DFT results

Formula	Symmetry	Case	experiment	Functional	Remark	Result
Ge1 S1 Sn1 Te1	Pm	ε_[010] = +1.5%, uniaxial	-	vdW-DF-C09	-	calculated minimum vertical band gap 0.646 eV
Al1 B5 N6	P3m1	external pressure of 3 GPa	-	PBE0@PBE	-	calculated minimum vertical band gap 6.790 eV
Cd3 Mg1 Se5 Te1 Zn2	Cm	shear strain of +2.25% between the [100] and [010] directions	-	DFT-HSE06	-	calculated minimum vertical band gap 1.852 eV; strain energy per atom 0.619 meV per atom; shear stress 0.322 GPa
Sc2 Se2 Te1	Immm	under biaxial strain of +1% in the (001) plane	-	SCAN+rVV10	-	calculated minimum vertical band gap 1.502 eV
Al1 Ga1 Na2 S1 Se3	P1	-	-	DFT-r2SCAN	-	calculated minimum vertical band gap 3.062 eV
chalcopyrite LiGaTe2	I-42d	-	band gap = 2.31 eV (chalcopyrite)	HSE06@PBE	-	calculated minimum vertical band gap 2.529 eV
In5AlAs4Sb2	Pmm2	-	-	M11	-	calculated minimum vertical band gap 4.349 eV
ordered Cs0.5Rb1.5S	P-4m2	-	-	DFT-HSE06	-	calculated minimum vertical band gap 2.885 eV; hole effective mass (harmonic mean over directions) 2.260 mₑ
CoVO4	P2/c	-	-	DFT-r2SCAN	doubtful: the gap is so narrow that the bands may be crossed or inverted	calculated minimum vertical band gap 0.255 eV
S3 Zr1	Cmcm	-	S3 Zr1 (ZrSe3 type, P21/m): smallest direct gap = 2.57 eV (single crystal, E perpendicular to b, optical absorption)	EV93	-	calculated minimum vertical band gap 1.296 eV
Ge1 Mg6 O8	Fm-3m	under biaxial strain of -1.6% in the (001) plane	-	mTASK	-	calculated minimum vertical band gap 7.055 eV
Al1 As2 In2 P1	Pm	uniaxially strained by +2% along [001], zero transverse strain	-	AM05	-	calculated minimum vertical band gap 0.329 eV